Calculated properties

Within HSE06, a S atom occupying an O lattice site next to a missing O atom in monoclinic hafnium oxide (3-fold Hf-coordinated O site (mean distance 2.08 Å) and 3-fold Hf-coordinated O site (mean distance 2.08 Å), total magnetic moment 1 μB for q = +3 and 0 μB for q = +2, metastable configuration for q = +2) (remark: it has rearranged away from the named sites; one charge is never the lowest (negative U); such energies were too low in their lab check) is found to have a vertical emission energy if radiative (electron capture at charge +3) of 3.33 eV and a vertical photoionization energy (electron release from charge +2) of 5.63 eV.
Within LAK on r2SCAN geometries, an O atom (bonded to 1 In and 2 Ga; 2.67 Å from the defect) at an O vacancy with one H 2.1 Å away (charge -1; as H on metal; the missing O was bonded to 2 In and 1 Ga; the metals nearest to the vacant site are Ga at 1.6 Å, In at 2.0 Å, In at 2.2 Å, In at 3.7 Å and Ga at 3.7 Å) in In-Ga-O in the amorphous phase (In:Ga at. ratio 1:1) (remark: such values missed their lab check; a learned potential made the glass; it may ionize in a larger cell; metals trap two of the electrons, and in HSE06 such forms are almost never as stable as charge +1) is found to have a quadrupole coupling C_Q of ¹⁷O of 4.32 MHz.
A F atom occupying an O lattice site next to a Hf atom occupying an Al lattice site in α-alumina (R3̄c) (global-minimum configuration found for each charge state) was studied in DD-r2SCAN (remark: not checked against measurements), where its relaxation volume (charge -1, Fermi level at the valence band top) equals 14.9 Å³ and its relaxation volume (charge -1, Fermi level at the conduction band bottom) equals 6.8 Å³.
the wet-etch step in which aqueous HF₂⁻ breaks the Si-Ge bond of the SiGe cluster model Si(OH)₃-Ge(GeH₃)₃ (with 3 extra explicit water molecules and 1 M etchant, via an associative route) was studied in B3LYP-D4/C-PCM (remark: this method missed its lab check; ωB97M-V's barriers for Ge and SiGe are far above those from measured etch rates), where its Gibbs energy rise at 25 °C (between the two points that set ωB97M-V's barrier) equals 55.3 kJ/mol.
The Si knock-on in disilicon dinitride oxide (Si₂N₂O) (sinoite structure with axes ordered c < b < a, struck atom with 3 N and 1 O neighbours, 200-atom supercell at 0 K, kicked along [-1 -0.34 0.94], 36° from pointing at a bonded neighbour, on a path that misses the N atom 3.8 Å ahead by 0.9 Å, one trajectory after a 32.6 eV recoil) was studied in r2SCAN molecular dynamics, where its time of the highest potential energy equals 75.8 fs, its distance of the struck atom from its site (at the highest potential energy) equals 4.40 Å, its closest N-N approach in the cell equals 2.48 Å, its closest N-O approach in the cell equals 1.98 Å, its closest N-Si approach in the cell equals 1.54 Å and its closest O-O approach in the cell equals 2.86 Å.
One He atom in amorphous MgSiO₃ network (at one cell's bottleneck, in a ring of 2 Mg, 3 Si and 5 O atoms, centred 1.75 Å from the nearest atom of the undisturbed glass, closest contact He to O 2.10 Å) was studied in r2SCAN+rVV10 (remark: not checked against measurements; a learned potential made the glass), where its barrier to permeation (highest point of the easiest path through the glass, relative to the free gas) equals 1.10 eV, its barrier to diffusion (highest point of the easiest path through the glass, relative to the lowest site) equals 1.01 eV and its zero-point correction to the barrier to permeation equals 0.08 eV.
Within r2SCAN, an O atom occupying a N lattice site next to a missing N atom in wurtzite gallium nitride (P6₃mc) (spin magnetic moments of 0 and 1 μB in charge states +2 and +1, respectively, metastable in charge state +2) (remark: the pair isn't bound at some charges; such energies were too low in their lab check) is found to have a vertical photoionization energy (electron release from charge +1) of 1.30 eV and a vertical emission energy if radiative (hole capture at charge +1) of 1.07 eV.
Within r2SCAN+rVV10, 6-atom Re cluster on α-cristobalite SiO₂(101) with 4.9 F per 100 Å² (energetically preferred 3D or upright adsorption geometry) is found to have a shortest Re-Re distance within the cluster of 2.40 Å, a shortest distance to a surface O atom of 2.30 Å, a net Bader charge on the cluster of 0.13 e, a net Hirshfeld spin moment on the cluster of 2.0 μB and an adhesion energy against the free cluster frozen in this shape (positive if bound) of 1.56 eV.